Relaxed structures from a DFT study of the gas-phase reaction CoCp(CO)2 + Si(OCH3)(OSiH3)3 → Co(CH3O)(CO)2 + Si(OSiH3)3(cyclo[CHCHCHCHCH]); second reactant: a molecular model of a methoxy group, surface modeled: silica

They can include metastable forms and fragments. Learned potentials proposed many of the starting structures.

The reactants' complex (8 C, 1 Co, 17 H, 6 O and 4 Si atoms, singlet), relaxed in ωB97X-D3(BJ):
36
pbc="F F F"
Co 0.42 0.061 2.308
C -0.359 -0.983 3.966
H 0.222 -1.592 4.657
C -0.935 -1.432 2.724
H -0.878 -2.448 2.336
C -1.64 -0.349 2.121
H -2.199 -0.381 1.187
C -1.412 0.791 2.934
H -1.782 1.798 2.743
C -0.642 0.391 4.09
H -0.324 1.048 4.898
C 1.246 1.571 1.975
O 1.783 2.564 1.792
C 1.651 -0.884 1.505
O 2.466 -1.505 0.994
C 2.83 0.914 -1.524
H 3.47 1.579 -0.925
H 3.152 -0.128 -1.363
H 2.948 1.168 -2.59
O 1.487 1.102 -1.102
Si 0.232 0.319 -1.763
O 0.297 -1.277 -1.478
Si -0.598 -2.566 -1.011
H 0.083 -3.257 0.11
H -0.724 -3.503 -2.155
H -1.951 -2.136 -0.579
O 0.261 0.521 -3.379
Si -0.048 -0.502 -4.628
H -0.291 0.312 -5.842
H -1.249 -1.327 -4.331
H 1.111 -1.402 -4.854
O -1.128 0.926 -1.137
Si -1.725 2.337 -0.551
H -2.128 3.214 -1.68
H -0.725 3.041 0.285
H -2.921 2.016 0.266

An intermediate (8 C, 1 Co, 17 H, 6 O and 4 Si atoms, singlet), relaxed in ωB97X-D3(BJ):
36
pbc="F F F"
Co 0.499 0.399 -2.179
C -1.246 -0.602 -1.746
H -1.319 -1.686 -1.649
C -1.348 0.074 -2.986
H -1.48 -0.377 -3.97
C -1.161 1.465 -2.72
H -1.119 2.258 -3.468
C -0.948 1.6 -1.328
H -0.735 2.552 -0.839
C -1.396 0.359 -0.585
H -2.44 0.434 -0.231
C 1.679 1.692 -2.658
O 2.366 2.552 -2.938
C 1.367 -0.949 -3.038
O 1.866 -1.827 -3.554
C 2.431 0.326 0.04
H 3.156 -0.114 -0.668
H 2.552 1.422 0.053
H 2.669 -0.048 1.047
O 1.118 -0.046 -0.332
Si -0.297 -0.028 0.937
O -1.616 -0.015 2.046
Si -2.17 -1.203 3.013
H -3.319 -0.656 3.787
H -1.155 -1.691 3.984
H -2.669 -2.369 2.229
O 0.461 1.254 1.674
Si -0.072 2.036 3.019
H 0.972 3.053 3.33
H -0.202 1.15 4.203
H -1.347 2.76 2.782
O 0.088 -1.616 1.291
Si 0.997 -2.742 0.535
H 2.454 -2.46 0.58
H 0.602 -2.923 -0.89
H 0.759 -4.034 1.229
